Crystal & Space group & Case & Functional & Theoretical bandgap energy [eV] & lab value \\
\hline
CuBiO2 & #71 & (010) in-plane biaxial strain of -0.75% & rVV10 & 0.6 & - \\
CaI2 & Pnnm & +1.6% uniaxial strain along [010] & DFT (PBEsol) & 3.3 & unstrained CaI2 (P-3m1): band gap 6.0 eV \\
Sr2AlTaO6 (strontium aluminum tantalate) & #123 & - & DFT (PBE) & 1.1 & - \\
K2TaCl6 & Fm-3m & - & AM05 & 0.0 & - \\